- association complex formed by NbI$_5$ and Al(C$_2$H$_5$)$_3$ in the gas phase before they exchange ligands to yield Nb(C$_2$H$_5$)I$_4$ and Al(C$_2$H$_5$)$_2$I, singlet: ωB97X-D3(BJ) distance between the Nb and I atoms whose bond is broken in the reaction 2.76 Å, Mayer bond order of the Nb–I bond broken in the reaction 0.95, distance between the Al and C atoms whose bond is broken in the reaction 1.99 Å, Mayer bond order of the Al–C bond broken in the reaction 0.90, Nb–C distance (bond formed in the reaction) 2.95 Å, niobium-carbon bond order from Mayer analysis for the bond that the reaction forms 0.25